DFT results

At the B3LYP-D4/C-PCM level, the cleavage of the Si–O bond by aqueous HF2⁻ in the Si(OSiH3)2Cl-OSiH3 cluster model of SiO2 (extra explicit waters: 3, etchant: 1 M, mechanism: associative) (remark: this method missed its lab check) shows a Gibbs energy rise at 25 °C (between the two points that set ωB97M-V's barrier) of 70.5 kJ/mol. At the r2SCAN+rVV10 on rev-vdW-DF2 geometries level, an ordered monolayer of the carboxylic acid C5H10O2 (R-COOH → RCOO* + ½ H2, R = butyl) on bare Co(0001) (remark: not checked against measurements; a small difference, which magnifies errors) shows a reaction energy per added molecule (on going from 3.81 to 4.76 per nm², negative if favourable) of -1.4 eV and a reaction energy per added molecule (on going from 4.76 to 5.44 per nm², negative if favourable) of -1.0 eV. At the r2SCAN-D4//ωB97X-D3(BJ) level, the gas-phase dissociative ionization e⁻ + SiMe2(NH2)2 → SiMe2(NH2) + NH2⁺ + 2 e⁻ (remark: not checked against measurements) shows a thermochemical threshold energy at 0 K of 15.45 eV. According to r2SCAN on r2SCAN+rVV10 geometries, a C atom (bonded to H and 2 O, and to N of the surface) of intact adsorbed HCOOH on clean (10-10)-oriented AlN surface (areal coverage of 1.08 per square nanometer) (remark: at best metastable, as a reacted form is lower) has a Bader charge of C (ground state) of 1.38 e, a Bader charge of C (with the core hole, counting its charge) of 0.25 e and an adsorbate's gain of Bader electrons with the core hole (which overstates the charge transfer) of 0.64. According to PBEsol on r2SCAN+rVV10 geometries, a wurtzite-phase Zn0.67Mg0.33O (0001) layer between two grounded Nb-terminated NbN (111) contacts (monodomain film with 8 cation planes, chemically ordered with the minority cation in zigzag chains, lattice mismatch taken up by straining the rocksalt NbN) (remark: the same calculation in HSE06 missed its lab check; an interface reacted; carriers spilled into the film in r2SCAN+rVV10, so barriers and fields reflect a pinned band edge, not the interface) has an electron barrier (interface that the polarization points away from) of -0.22 eV, an electron barrier (interface that the polarization points toward) of -0.88 eV, a hole barrier (interface that the polarization points away from) of 1.87 eV and a hole barrier (interface that the polarization points toward) of 2.52 eV. According to B2GP-PLYP-D3(BJ)//ωB97X-D3(BJ), the gas-phase dissociative ionization e⁻ + IrCp(thf) → Ir(thf)⁺ (rearranged) + Cp + 2 e⁻ (thf: tetrahydrofuran) (remark: not checked against measurements; a ground state's spin is unsure) has a thermochemical threshold energy at 0 K of 8.83 eV. According to RPBE, Nb at the coincidence interface of Mo(110) with TiN(001) (one solute atom per 0.84 nm², matched at 12:10 surface cells, rotated by 26.2°, TiN strained by -1.9% and -4.1%) (remark: the same calculation in r2SCAN missed its lab check; an idealized interface, with no sites tried inside the TiN; the fracture surfaces are metastable) has a Rice-Wang change in the work of separation per solute atom (negative if embrittling) (solute on the Mo fracture surface) of 0.03 eV. According to rev-vdW-DF2, the reaction RuCp(CO)* → Ru(CO)* + (Cp)* on Ru(10-11) (remark: this method puts whole depositions too far uphill) has a reaction energy (each species adsorbed separately) of -0.15 eV. According to DD-RSH-CAM, the point defect O_{i} in α-GeTe [R3m, rhombohedral] (remark: a further charge may be stable; a lower state may be missing; this method missed its lab check) has a highest stable charge of 0.00 e and a lowest stable charge of -2 e. At the harmonic transition-state theory on r2SCAN+rVV10//rev-vdW-DF2 level, CH2NH2_ads → CHNH2_ads + H_ads on silicon-terminated tetragonal WSi2(112) (remark: the same calculation in rev-vdW-DF2 missed its lab check on barriers; the barrier may be too low, as DFT didn't follow the whole path) shows a log10 of the forward rate constant in s⁻¹ (200 °C) of 1.7, a log10 of the forward rate constant in s⁻¹ (300 °C) of 3.8 and a log10 of the forward rate constant in s⁻¹ (400 °C) of 5.2. According to transition-state theory on PBE0-D3(BJ) on r2SCAN+rVV10 geometries, one triplet O2 molecule in amorphous silicon oxycarbide with 9% C and no H (modelled as Si42C10O64) (remark: not checked against measurements; the glass is a bond-switching model; the search can miss sites where the gas takes an electron or reacts; uncertain by an order of magnitude or more; a real film may be far more permeable; in some cells the barrier is only a lower bound for its path) has a log10 of the permeability in mol/(m s Pa) (dilute gas, 25 °C, median over 5 cells) of -23.2, a log10 of the permeability in mol/(m s Pa) (dilute gas, 200 °C, median over 5 cells) of -20.2, a log10 of the permeability in mol/(m s Pa) (dilute gas, 400 °C, median over 5 cells) of -18.6 and a log10 of the permeability in mol/(m s Pa) (dilute gas, 900 °C, median over 5 cells) of -16.8. At the r2SCAN-D4/SMD//B3LYP-D4 with 12 explicit outer waters level, the aqueous half-reaction [Pd(OH)2(H2O)4]²⁺ + 2 H⁺ + 2 e⁻ ⇌ [Pd(H2O)4]²⁺ + 2 H2O (remark: the method's mean absolute error on like measurements is 0.30 V; a structure keeps a stray imaginary mode) shows a standard reduction potential vs SHE of 1.15 V. At the HSE06 ΔSCF on r2SCAN+rVV10 geometries level, an S atom (bonded to 2 Si of the surface) of adsorbed atomic S on OH/H-terminated Si(100)-(2×1) (one of each per dimer, all OH on the same side of the dimer row) (areal coverage of 0.85 per square nanometer) (remark: not checked against measurements; a bond of the surface opens) shows a core-level S 2p3/2 binding-energy shift (relative to S bonded to 2 H in gaseous H2S) of -3.94 eV. According to RPBE on r2SCAN+rVV10 geometries, one Re atom on free-standing graphene with a divacancy whose 4 rim atoms are each terminated by one H (remark: not checked against measurements; a trap on the path costs more to leave; the highest hop lies on one face, not in the crossing; assumes that the spin changes freely; leaving the opening costs more) has a barrier to pass through the sheet from where it lands of 0.52 eV. According to DFT-PBEsol, the 180° DW on (31-40) in wurtzite-type BeO (IDB* model, kink interval 3½ cells, step mechanism: kink motion, biaxial strain (in the plane perpendicular to the polarization axis): -4%) (remark: not checked against measurements) has a wall energy of 296 mJ/m², a barrier for the whole wall to move one step of 181.7 mJ/m² and a change in polarization across the wall of 275.1 μC/cm². According to DFT (r2SCAN), an O atom (bonded to 2 In, 1 Ga and 1 Zn; 2.85 Å from the defect) at an O vacancy holding two H (charge 0; as two H on metals; the missing O was bonded to 2 In and 1 Zn; nearest metals In at 2.0 Å, In at 2.4 Å, Zn at 3.2 Å, Ga at 3.3 Å and Ga at 3.6 Å) in InGaZnO4 in the amorphous phase (remark: such values missed their lab check; a learned potential made the glass) has a quadrupole coupling C_Q of ¹⁷O of -2.32 MHz and a field-gradient asymmetry η of 0.37.